{"formula": "baddeleyite-type hafnium oxide", "case": "V_O-In_Hf complex, at the O site with 3 Hf neighbors (average distance 2.08 Å), spin moment 0 μB in the -1 charge state and 1 μB in the -2 charge state", "xc": "HISS", "remark": "such values missed their lab check", "relaxation energy in charge state -1, from the equilibrium geometry of charge state -2 [eV]": 0.95, "Huang–Rhys factor on the q = -1 potential energy surface, starting from the q = -2 structure": 24, "effective phonon energy ħΩ in charge state -1, along the -1/-2 configuration coordinate [meV]": 32, "relaxation energy in charge state -2, from the equilibrium geometry of charge state -1 [eV]": 0.85, "Huang–Rhys factor on the q = -2 potential energy surface, starting from the q = -1 structure": 22, "effective phonon energy ħΩ in charge state -2, along the -1/-2 configuration coordinate [meV]": 31}
{"formula": "diamond cubic Si", "sg": "Fd-3m", "case": "Ag on Si's site next to interstitial H, net spin 2 μB at charge 0 and 1 μB at charge -1", "xc": "r2SCAN", "remark": "the spin is unsure; such values missed their lab check", "relaxation energy in charge state 0, from the equilibrium geometry of charge state -1 [eV]": 0.12, "Huang–Rhys factor on the q = 0 potential energy surface, starting from the q = -1 structure": 7.8, "effective phonon energy ħΩ in charge state 0, along the 0/-1 configuration coordinate [meV]": 15, "relaxation energy in charge state -1, from the equilibrium geometry of charge state 0 [eV]": 0.09, "Huang–Rhys factor on the q = -1 potential energy surface, starting from the q = 0 structure": 6.1, "effective phonon energy ħΩ in charge state -1, along the 0/-1 configuration coordinate [meV]": 14}
{"formula": "β-silicon nitride", "case": "S_N, N site with 3 Si ligands, mean bond length 1.74 Å, net spin moment 1 μB when the charge is -2 and 0 μB when it is -3, metastable geometry at charge -3", "xc": "r2SCAN", "remark": "it has rearranged away from the named sites; one charge is never the lowest (negative U); such values missed their lab check", "relaxation energy in charge state -2, from the equilibrium geometry of charge state -3 [eV]": 1.03, "Huang–Rhys factor on the q = -2 potential energy surface, starting from the q = -3 structure": 30, "effective phonon energy ħΩ in charge state -2, along the -2/-3 configuration coordinate [meV]": 29, "relaxation energy in charge state -3, from the equilibrium geometry of charge state -2 [eV]": 1.00, "Huang–Rhys factor on the q = -3 potential energy surface, starting from the q = -2 structure": 22, "effective phonon energy ħΩ in charge state -3, along the -2/-3 configuration coordinate [meV]": 39}